Computed values

We ran r2SCAN meta-GGA on AgAu2Sc2 (P4/mbm, #127) and found that its shortest Sc–Au distance is 2.75 Å and its shortest Ag–Au distance is 2.97 Å.
When C12H10Cl2Cu2N2 (P2_1/c, #14) is calculated with r2SCAN+rVV10, the shortest H–C distance is 1.08 Å, the shortest C–C bond length is 1.35 Å, the shortest N–C distance is 1.35 Å, the shortest N–Cu distance is 1.95 Å and the shortest Cu–Cl distance is 2.30 Å.
We ran r2SCAN meta-GGA on Sr3RhCmO6 (R-3c, #167) and found that its shortest Rh–O distance is 2.09 Å, its shortest Cm–O bond length is 2.34 Å and its shortest Sr–O distance is 2.56 Å.
We ran r2SCAN meta-GGA on PrCr2Si2C (P4/mmm) and found that its shortest Cr–C distance is 2.00 Å, its shortest Si–Si bond length is 2.49 Å and its shortest Pr–C distance is 2.76 Å.
When CrHfNa2S4 (P2/m, #10) is calculated with r2SCAN meta-GGA, the shortest Cr–S distance is 2.49 Å, the shortest Hf–S distance is 2.54 Å and the shortest Na–S distance is 2.77 Å.
We ran r2SCAN meta-GGA on Ac(OH)3 (P63/m) and found that its shortest O–H distance is 0.96 Å and its shortest Ac–O distance is 2.63 Å.
When AlC2GeTi4 (P-6m2, #187) is calculated with r2SCAN meta-GGA, the shortest Ti–C distance is 2.11 Å, the shortest Ti–Ge distance is 2.74 Å and the shortest Ti–Al distance is 2.87 Å.
When Al4HfV2 (I4/mmm, #139) is calculated with r2SCAN meta-GGA, the shortest Al–Al bond length is 2.58 Å, the shortest V–V bond length is 2.58 Å and the shortest Hf–Al distance is 2.81 Å.
When Pt2Si3 (P63/mmc) is calculated with r2SCAN meta-GGA, the shortest Pt–Si distance is 2.42 Å.
When C16H20O (P-1, #2) is calculated with r2SCAN+rVV10, the shortest H–O distance is 0.97 Å, the shortest C–H distance is 1.08 Å, the shortest C–C bond length is 1.33 Å and the shortest C–O distance is 1.43 Å.
We ran r2SCAN+U on CoNb2O9Ra3 (P-3m1, #164) and found that its shortest Nb–O distance is 1.93 Å, its shortest Co–O distance is 2.18 Å and its shortest Ra–O distance is 2.92 Å.
We ran r2SCAN meta-GGA on CdPPd5 (P4/mmm, #123) and found that its shortest Pd–P distance is 2.41 Å and its shortest Pd–Cd distance is 2.78 Å.
When AsNaO5Pu (C2/c, #15) is calculated with r2SCAN meta-GGA, the shortest As–O distance is 1.69 Å, the shortest Pu–O distance is 2.10 Å and the shortest Na–O distance is 2.32 Å.
We ran r2SCAN+U on Tl2Cu3PdF12 (C2) and found that its shortest Cu–F distance is 1.90 Å, its shortest Pd–F distance is 1.92 Å and its shortest Tl–F distance is 2.77 Å.
When ordered Cu3Ga0.5Al0.5 (Pmm2, #25) is calculated with r2SCAN meta-GGA, the shortest Cu–Cu bond length is 2.56 Å, the shortest Cu–Al distance is 2.57 Å and the shortest Cu–Ga distance is 2.57 Å.
When Hf6Ir5Ru (P2/m, #10) is calculated with r2SCAN meta-GGA, the shortest Hf–Ir distance is 2.73 Å and the shortest Hf–Ru distance is 2.83 Å.
We ran r2SCAN+rVV10 on As2GaRb5 (R-3m, #166) and found that its shortest Ga–As distance is 2.27 Å, its shortest Rb–As distance is 3.49 Å and its shortest Rb–Rb bond length is 4.21 Å.
We ran r2SCAN meta-GGA on CGa2Ru2Y (P4/mmm, #123) and found that its shortest Ru–C distance is 2.04 Å, its shortest Ga–Ga bond length is 2.41 Å and its shortest Y–C distance is 2.75 Å.
We ran r2SCAN meta-GGA on LaRh3Sb (Cmcm, #63) and found that its shortest Rh–Sb distance is 2.54 Å, its shortest Rh–Rh bond length is 2.56 Å and its shortest La–Rh distance is 3.18 Å.
We ran r2SCAN+rVV10 on CLa6S2Se3 (C2/m, #12) and found that its shortest La–C distance is 2.72 Å, its shortest La–S distance is 2.92 Å and its shortest La–Se distance is 3.03 Å.
We ran r2SCAN+U on AgCd2O6Pu (R3, #146) and found that its shortest Pu–O distance is 2.02 Å, its shortest Cd–O distance is 2.22 Å and its shortest Ag–O distance is 2.30 Å.
When CuGaY2 (P4/mmm, #123) is calculated with r2SCAN meta-GGA, the shortest Y–Cu distance is 3.06 Å and the shortest Y–Ga distance is 3.06 Å.
When KBi(C2O4)2·5H2O (Fdd2, #43) is calculated with r2SCAN+rVV10, the shortest H–O distance is 0.97 Å, the shortest C–O distance is 1.25 Å, the shortest Bi–O distance is 2.39 Å and the shortest K–O distance is 2.77 Å.
We ran r2SCAN meta-GGA on AlY3 (Pm-3m, #221) and found that its shortest Y–Al distance is 3.39 Å and its shortest Y–Y bond length is 3.39 Å.